Formula & Symmetry & Case & Method & Remark & Result \\
\hline
Mn4Sr7O15 & P2_1/c & - & r²SCAN+U & - & centroid of the Sr-projected phonon DOS 138 1/cm; centroid of the Mn-projected phonon DOS 347 1/cm; centroid of the O-projected phonon DOS 406 1/cm \\
SnSr2O2S2 & C2/m & T/K = 300 & r2SCAN & - & wavenumber below which modes carry 50% of the heat in a polycrystal with 100 nm grains 67 1/cm; wavenumber below which modes carry 90% of the heat in a polycrystal with 100 nm grains 225 1/cm \\
barium bismuth niobate (BaBi2Nb2O9) & I4/mmm & - & r2SCAN & has imaginary modes; without LO-TO splitting & top zone-centre optical mode 794 1/cm \\
ZnBeS2 & R3m & at 300 K & r2SCAN & - & κL along a 28 W/m-K; b-direction phonon thermal conductivity kph 28 W/m-K; lattice thermal conductivity along the c axis 22 W/m-K \\
InPdPt2 & P4/mmm & - & PBEsol+SOC & - & phonon energy at which the cumulative resistivity at 77 K reaches 50% of its total 11 meV \\
MnBF5 & C2/c & - & r²SCAN+U & - & calculated direct gap Eg^dir 5.09 eV \\
NiTeO4 & P2_1/c & - & r²SCAN+U & - & u_rms(Ni) along a at 298 K 0.065 angstrom; root-mean-square displacement of nickel atoms along b at 298 K 0.070 angstrom; √⟨u_c²⟩ of Ni at 298 K 0.065 angstrom; u_rms(Te) along a at 298 K 0.051 angstrom; root-mean-square displacement of tellurium atoms along b at 298 K 0.051 angstrom; √⟨u_c²⟩ of Te at 298 K 0.049 angstrom \\
CrBiCa2O6 & P2_1/m & T/K = 300 & r²SCAN+U & - & median phonon mean free path for heat conduction 35 nm; v_median of heat-carrying phonons 3.2 km/s; median τph (heat carriers) 8.1 ps \\